Simulation summary

With r2SCAN, we obtain for an O atom (bonded to 3 Ga; 3.61 Å from the defect) at interstitial H (charge -1; as H on metal; nearest metals Ga at 1.6 Å, Ga at 2.3 Å, Ga at 2.4 Å, Ga at 2.9 Å and In at 3.2 Å) in a-InGaO (In:Ga = 1:5) (remark: such values missed their lab check; a learned potential made the glass; usually not the lowest form at this charge) a ¹⁷O NMR quadrupolar coupling parameter C_Q of 6.33 MHz and an asymmetry parameter of the nuclear quadrupole interaction of 0.17. Calculations on the band of the bend of OH bonded to Si (the 2nd highest in wavenumber of 3 such; one mode per cell) at the reacting site after the step O-H* + RuCpEt(CO)2 → O-Ru(C5H5)(CO)2* + C2H6 on α-cristobalite SiO2(101) with 4.9 single silanols per nm² (1.6 nm² cell) with PBEsol (remark: such values missed their lab check in r2SCAN+rVV10; the product may have lower forms) yield a harmonic wavenumber of 1029 cm⁻¹. Calculations on an O atom (neighbours Zn at 1.93 Å (which has 3 O), Zn at 1.97 Å (4 O), Zn at 2.01 Å (4 O), Zn at 2.02 Å (4 O); 2.79 Å from the defect) at an O vacancy (charge 0; the missing O was bonded to 5 Zn; nearest metals Zn at 1.9 Å, Zn at 2.0 Å, Zn at 2.1 Å, Zn at 2.4 Å and Zn at 2.6 Å) in amorphous Ga-Zn oxide (Ga:Zn = 1:5) (1 eV broadening, energy scale calibrated to ZnO's measured peak) with r²SCAN with half a core hole (remark: such values missed their lab check; a learned potential made the glass) yield an oxygen K-edge XAS onset (0.25 Mb cross-section threshold) of 531.71 eV, an E_centroid (O K-edge XAS, 528–548 eV) of 538.74 eV, a 1st peak energy in O K-XANES (of 2 peaks) of 536.2 eV and a hν at the 2nd of 2 O K-edge absorption maxima of 545.6 eV. With r²SCAN+rVV10, we obtain for FE Hf0.5Zr0.5O2(111) (Pca2_1) between (111)-oriented platinum plates with no voltage across them (6 cation planes thick, ordered alloy, fcc Pt strained to fit the film, abrupt single-domain model, polarization counted from cubic fluorite, with Nb in place of all the outermost cations and 1/2 O added for each outermost cation at its top interface, polarized away from the top interface) (remark: not checked against measurements; an electrode reconstructed; an electrode reconstructed in the reference capacitor) a ΔΦBn (top interface, vs. stoichiometric interface) of -0.48 eV.